Computed values

When Ag_Ge in scheelite-type ZrGeO₄ (site fraction 1/4) is calculated with DFT-PBEsol, the net magnetic moment of the simulation cell (spin only) is 1 μB and the largest on-site spin moment is 0.274 μB.
When Cs substituting for K in KFeFCl2 (P4/mmm) (1 in 6) is calculated with r2SCAN+rVV10, the net magnetic moment of the simulation cell (spin only) is 0.000 μB and the largest on-site spin moment is 3.435 μB.
When Au substituting for Si in SiO2 (I-42d) (1 in 16) is calculated with revTPSS, the net magnetic moment of the simulation cell (spin only) is 1 μB and the largest on-site spin moment is 0.243 μB.
When P_S in Pt₃PdS₄ (P4₂/m, no. 84) (site fraction 1/16) is calculated with vdW-DF2 (remark: doubtful), the net magnetic moment of the simulation cell (spin only) is 0.001 μB and the largest on-site spin moment is 0.004 μB.
We ran TM on Vac_Ga⁰ (site 6 of 7) in Ga₇P₃As₃Sb (Cm, no. 8) (42-atom supercell) (remark: doubtful) and found that its net magnetic moment of the simulation cell (spin only) is 0.250 μB and its largest on-site spin moment is 0.058 μB.
When Au_Tl (site 1 of 2) in TlK (P6₃/mmc, no. 194) (site fraction 1/16) is calculated with r2SCAN+rVV10 (remark: doubtful), the net magnetic moment of the simulation cell (spin only) is 2 μB.
We ran DFT-PBEsol on As substituting for Be in BeTe (F-43m) (1 in 27) (remark: doubtful) and found that its net magnetic moment of the simulation cell (spin only) is 0.239 μB and its largest on-site spin moment is 0.039 μB.
We ran DFT-PBEsol on Pb_W in scheelite-type WBaO₄ (I4₁/a, no. 88) (doped with 25% lead) and found that its net magnetic moment of the simulation cell (spin only) is 2 μB and its largest on-site spin moment is 0.534 μB.